Formula  Case  Method  Remark  Result
(101)-oriented α-cristobalite SiO2 with 4.9 single surface silanol groups per square nanometer  etch step (*O)3ZrF + HF(g) + H2O(g) → (*O)2ZrF2···*OH + H2O(g) (HF adding across the Zr-O back bond, with H2O as the proton's relay; Zr in place of the reacting Si atom), 1.63 nm² slab model  rev-vdW-DF2//r²SCAN+rVV10  r2SCAN+rVV10 missed its lab check on barriers; a better way to the gas may need less; a lower path may exist; no saddle was found  overall activation energy (maximum energy rise from any state to any later state, desorption included) 0.80 eV
m-ZrO2(-111) hydroxylated with 4.5 bridging OH nm⁻²  reaction O-[C3H9Si]* + MoO2Cl2 → O-MoO2Cl* + [C3H9Si]Cl at a full inhibitor layer of (dimethylamino)trimethylsilane (bound by SiMe3(NMe2) + H* → SiC3H9* + C2H7N; 3.0 per nm²), 10 Pa gas pressure, 1.33 nm² cell  transition-state theory on optB88-vdW//r²SCAN+rVV10  not checked against measurements; from a constrained structure, not a true saddle; the top may be a constrained point on the way into the layer; with estimated vibrations  log10 of the net rate per site in s⁻¹ at 250 °C, ignoring competing reactions -8.7; log10 of the net rate per site in s⁻¹ at 400 °C, ignoring competing reactions -7.1; log10 of the net rate per site in s⁻¹ at 550 °C, ignoring competing reactions -6.0
CoCp(CO)2 adsorbed on Mo(110), with half a layer of O in threefold hollows (2×1)  adsorbed as the whole molecule, 0.89 per square nanometre  rev-vdW-DF2  not checked against measurements  Ead (negative values indicate attraction to the surface) -1.61 eV
rock salt Ga0.75Sc0.25N with Al on 25% of the cation sites  stress-free, one quasi-random Ga24Sc12Al12N48 cell  HSE06 on r²SCAN+rVV10 geometries  not checked against measurements  VBM relative to wurtzite, aligned at the anions 0.66 eV; CBO with respect to the wurtzite phase (anion-aligned, positive if higher than in wurtzite) -0.28 eV
Lu-doped, O-deficient tetragonal Hf0.5Zr0.5O2 (P42/nmc) with Lu on 6.25% of cation sites and compensating vacancies on 1.56% of O sites  cell and ions relaxed to zero stress, single Hf15Zr15Lu2O63 SQS cell  DFT (LDA)  the same calculation in r2SCAN+rVV10 missed its lab check  one third of the trace of the static dielectric tensor at fixed strain 39.0; lowest principal static κ at fixed strain 22.0; intermediate principal value of the clamped static dielectric tensor 45.6; highest principal static k value at fixed strain 49.4
gas-phase dissociative electron attachment e⁻ + Si(O)MeCl → SiOCl + CH3⁻  -  ωB97M-V//ωB97X-D3(BJ)  not checked against measurements  thermochemical onset at 0 K 3.65 eV
clean TiN(100)  reaction MoCp2H2 → MoH2(C5H5)* + C5H5* (MoCp2H2 = bis(cyclopentadienyl)dihydridomolybdenum) at a full inhibitor layer of bis(dimethylamino)dimethylsilane (bound by SiMe2(NMe2)2 → SiC4H12N* + C2H6N*; 1.1 per nm²), slab cell with a surface area of 1.78 nm²  optB88-vdW//r²SCAN+rVV10  not checked against measurements; its electronic state is in doubt  activation energy from the adsorbed state 2.34 eV
non-crystalline RuO2 skin on Ru(0001) carrying 3.8 OH groups per nm² (native oxide of ruthenium, modelled)  reaction Ru(tmm)(CO)3 → Ru(tmm)(CO)2* + CO (Ru(tmm)(CO)3 = tricarbonyl(trimethylenemethane)ruthenium) at a full inhibitor layer of butanethiol (bound by BuSH + OH* → C4H9S* + H2O; 3.8 per nm²), slab cell with a surface area of 1.57 nm²  optB88-vdW//r²SCAN+rVV10  not checked against measurements; a higher saddle may lie on the way; from a constrained structure, not a true saddle; its electronic state is in doubt; one patch of a glass that a learned potential made; other bonds change too; the true top may be higher  TS energy relative to separated reactants 2.38 eV; activation energy from the adsorbed state 3.17 eV; shift of the transition-state energy by the inhibitor, inhibited less uninhibited surface, each at its best site 2.09 eV